DFT results

Within DFT (r2SCAN), NiBaGe (C2/m, No. 12) is found to have a mean interband ε2 from 800 to 2500 nm of 22.
Within hybrid DFT (HSE06), KSb4F13 (I4/m, No. 87) is found to have a computed band gap of 6.0 eV.